{"compound": "CuNa2LiO2", "space_group": "I4/mmm", "method": "RPA@r²SCAN", "ΔEf [eV/atom]": -1.4}
{"compound": "SnZnCu2S3Se", "space_group": "P1", "system": "-1% uniaxial strain along [010]", "method": "DFT-PBEsol", "remark": "without LO-TO splitting", "maximum zone-center phonon frequency (no LO-TO splitting) [cm^-1]": 329}
{"compound": "BaSrTiNbO6", "space_group": "F-43m", "method": "SCAN", "calculated band gap [eV]": 0.0}
{"compound": "ordered Sc0.5Al0.25Ga0.25N", "space_group": "R3m", "method": "r²SCAN+D3(BJ)", "calculated lowest direct band-gap energy E_dir [eV]": 1.849}
{"compound": "Zn3BeSe2STe", "space_group": "Cm", "method": "DFT-PBEsol", "shear sound speed (polycrystalline) [km s⁻¹]": 2.528, "ΘD (elastic) [K]": 302.5}
{"compound": "ZnSr2O2I2", "space_group": "C2/m", "method": "DFT-PBEsol", "bulk elastic modulus [GPa]": 36}
{"compound": "Hf3N4", "space_group": "R-3m", "method": "DFT-PBEsol", "remark": "without LO-TO splitting", "maximum zone-center phonon frequency (no LO-TO splitting) [cm^-1]": 718}
{"compound": "osmium diboride", "space_group": "P6_3/mmc", "method": "r²SCAN+SOC", "mean density of states in a window of roughly ±0.2 eV centred on EF [states/eV per atom]": 0.293}
{"compound": "PbSrSO6", "space_group": "P312", "method": "DFT (r2SCAN)", "calculated band gap [eV]": 2.0}
{"compound": "lanthanum yttrium oxide", "space_group": "P2_1/m", "method": "DFT-PBEsol", "remark": "without LO-TO splitting", "maximum zone-center phonon frequency (no LO-TO splitting) [cm^-1]": 596}
{"compound": "Al6CoRu5", "space_group": "P4/mmm", "method": "PET-OMat-S (machine-learned potential)", "cell volume per atom [Å³/atom]": 13}
{"compound": "zirconium monosulfide", "space_group": "P4/nmm", "system": "+1.6% biaxial strain in the (110) plane", "method": "optB88-vdW", "remark": "doubtful", "mean Fermi speed [10⁵ m/s]": 4.399}
{"compound": "ZnLiRbF6", "space_group": "P312", "method": "PET-MAD-S 1.6 (machine-learned potential)", "bulk elastic modulus [GPa]": 27}
{"compound": "Al4PAs2Sb", "space_group": "I-4", "method": "optB88-vdW", "calculated band gap [eV]": 1.2}
{"compound": "ordered Zr1.5Ti0.5AgCu", "space_group": "I4mm", "method": "DFT-PBEsol", "cell volume per atom [Å³/atom]": 17}
{"compound": "MoSeTe", "space_group": "P-3m1", "system": "on the lattice of ZrSeTe", "method": "hybrid DFT (HSE06)", "highest spin magnetic moment among all atomic sites [Bohr magnetons]": 2.199}
{"compound": "Ga2AlP2N", "space_group": "Cm", "method": "PET-OMAD-S (machine-learned potential)", "cell volume per atom [Å³/atom]": 17}
{"compound": "RuCr4", "space_group": "I4/m", "system": "+2% biaxial strain in the (001) plane, other dimensions held", "method": "rVV10", "mean density of states in a window of roughly ±0.2 eV centred on EF [states/eV per atom]": 1.244}
{"compound": "Al3AgZr4", "space_group": "Pmmm", "method": "rev-vdW-DF2", "cell volume per atom [Å³/atom]": 19}
{"compound": "Lu2SrS4", "space_group": "Fd-3m", "method": "DFT-PBEsol", "calculated lowest direct band-gap energy E_dir [eV]": 2.509}
{"compound": "ZnAgAu2", "space_group": "P4/mmm", "system": "at 12 GPa", "method": "PET-OMAD-S (machine-learned potential)", "lowest zone-centre optic mode frequency (negative when imaginary) [cm^-1]": 75.97}
{"compound": "V2WS2Se4", "space_group": "Cm", "system": "on the lattice of WMo2S2Se4", "method": "DFT (LDA)", "mean density of states in a window of roughly ±0.2 eV centred on EF [states/eV per atom]": 0.634, "highest spin magnetic moment among all atomic sites [Bohr magnetons]": 0.000}
{"compound": "In2Ir", "space_group": "Fm-3m", "method": "PET-OMAD-S (machine-learned potential)", "Hill-averaged shear modulus GH [GPa]": 30.79, "Young's modulus E in the Hill approximation [GPa]": 84.57, "elastic modulus C11 [GPa]": 153.1, "elastic modulus C12 [GPa]": 90.06, "elastic modulus C44 [GPa]": 30.33, "Poisson's ratio from the Hill-averaged bulk and shear moduli": 0.373}
{"compound": "Zn2STe", "space_group": "R3m", "system": "+1% biaxial strain in the (10-10) plane", "method": "hybrid DFT (HSE06)", "calculated lowest direct band-gap energy E_dir [eV]": 1.161}